DFT results

We ran DFT-PBEsol on Y2ScAlO6 in P-6m2 (at p = 6 GPa) and found that its (V − V_0)/V_0 is -3.215 %. When Sr2TiPbO6 in P4/mmm (at 6 GPa) is calculated with DFT-PBE, the (V − V_0)/V_0 is -3.993 %. When Ga4Sn3Pb in I-42m (at p = 0.5 GPa) is calculated with DFT-PBEsol, the (V − V_0)/V_0 is -0.925 %. We ran DFT-PBE on In2NiSn in P3m1 (at p = 2 GPa) and found that its (V − V_0)/V_0 is -3.986 %. We ran DFT-PBEsol on Sc2Ni2SnTe in R3m (at 6 GPa) and found that its (V − V_0)/V_0 is -4.880 %. We ran rev-vdW-DF2 on AsAl3B2N6 in P3m1 (at 6 GPa) and found that its (V − V_0)/V_0 is -3.397 %. We ran DFT-PBEsol on V2Se5 in I4/mmm (at p = 2 GPa) and found that its (V − V_0)/V_0 is -4.217 %. When LiMoSO in R3m (at p = 5 GPa) is calculated with DFT-PBEsol, the (V − V_0)/V_0 is -4.505 %. We ran DFT-PBEsol on Fe2AsBr in P-6m2 (at p = 15 GPa) and found that its (V − V_0)/V_0 is -18.04 %. When WS3 (tungsten trisulfide) in P-42_1m (at p = 1.5 GPa) is calculated with rev-vdW-DF2, the (V − V_0)/V_0 is -11.38 %. When Ti2InC MAX phase (at p = 9 GPa) is calculated with DFT-PBEsol, the (V − V_0)/V_0 is -5.512 %. We ran DFT-PBE on Cd3B2Pb3C2 in P-6m2 (at p = 8 GPa) and found that its (V − V_0)/V_0 is -9.318 %. When HfSn3O8 in P-4m2 (at 8 GPa) is calculated with DFT-PBE, the (V − V_0)/V_0 is -4.811 %. When CaOsO2Se in P4/mmm (at 12 GPa) is calculated with DFT-PBE, the (V − V_0)/V_0 is -10.20 %. We ran PBE+D3(BJ) on WReSe4 in P-6m2 (at p = 3 GPa) and found that its (V − V_0)/V_0 is -5.170 %. When YPbPI2 in P-6m2 (at p = 4 GPa) is calculated with PBE+D3(BJ), the (V − V_0)/V_0 is -14.34 %. We ran DFT-PBEsol on Bi3As5 in R3m (at p = 3 GPa) and found that its (V − V_0)/V_0 is -5.272 %. When Y8O8STe3 in P4/mmm (at p = 2 GPa) is calculated with DFT-PBEsol, the (V − V_0)/V_0 is -2.176 %. We ran DFT-PBEsol on V2O5 (vanadium pentoxide) in I4/mmm (at p = 12 GPa) and found that its (V − V_0)/V_0 is -7.823 %. When YNbSe2Te2 in P-6m2 (at 8 GPa) is calculated with r2SCAN+D3(BJ), the (V − V_0)/V_0 is -13.24 %. When PbZrN2 in P3m1 (at p = 1.5 GPa) is calculated with PBE+D3(BJ), the (V − V_0)/V_0 is -3.484 %. We ran DFT-r2SCAN on W3Mo5N8 in P-6m2 (at p = 10 GPa) and found that its (V − V_0)/V_0 is -2.470 %. When Sr2CaTi3O9 in P4/mmm (at p = 4.5 GPa) is calculated with DFT-PBEsol, the (V − V_0)/V_0 is -2.267 %. When InLiO in P4_222 (at p = 4 GPa) is calculated with DFT-PBE, the (V − V_0)/V_0 is -7.080 %. We ran DFT-PBEsol on In2TeS in R-3m (at p = 0.5 GPa) and found that its (V − V_0)/V_0 is -0.859 %. When MgY2O4 in I4/mmm (at 2 GPa) is calculated with DFT-r2SCAN, the (V − V_0)/V_0 is -1.178 %. We ran DFT-PBEsol on PbGe5C2 in P3m1 (at p = 16 GPa) and found that its (V − V_0)/V_0 is -12.84 %. When Sn3C2Ge in P3m1 (at 2 GPa) is calculated with r2SCAN+rVV10, the (V − V_0)/V_0 is -3.374 %. We ran DFT-PBEsol on K2SnGeCl6 in P4/mmm (at p = 2 GPa) and found that its (V − V_0)/V_0 is -6.241 %. When NiAg2In in P3m1 (at p = 8 GPa) is calculated with DFT-PBEsol, the (V − V_0)/V_0 is -6.131 %. We ran PBE+D3(BJ) on WMoSe2Te2 in P3m1 (at p = 1.5 GPa) and found that its (V − V_0)/V_0 is -2.651 %. We ran DFT-r2SCAN on Sr2HfTiO6 in P4/mmm (at p = 12 GPa) and found that its (V − V_0)/V_0 is -5.649 %.